A C atom (in a molecule with no bond to the surface; bonded to 3 H and C; one of 4 alike) of intact adsorbed Pd(acac)2 on silanol-terminated SiO$_{2}$ (α-cristobalite, (101) face) with 4.9 single ≡Si–OH sites per nm² (areal coverage of 0.61 per square nanometer) was studied in HSE06 ΔSCF on r2SCAN+rVV10 geometries (remark: not checked against measurements), where its core-level C 1s binding-energy shift (relative to C bonded to 3 H and C in gaseous Pd(acac)2) equals 0.15 eV. Within HSE06 ΔSCF on r2SCAN+rVV10 geometries, a C atom (bonded to H, 2 C and Ru; one of 7 alike) of intact adsorbed Ru(EtCp)2 on amorphous HfO$_{2}$ with 6.7 F atoms/nm² (areal coverage of 0.84 per square nanometer) (remark: not checked against measurements; one small patch, and a learned potential made the glass; the surface is metastable, as it has a lower form) is found to have a core-level C 1s binding-energy shift (relative to C bonded to H, 2 C and Ru in gaseous Ru(EtCp)2, a mean over 7 such atoms) of 0.24 eV.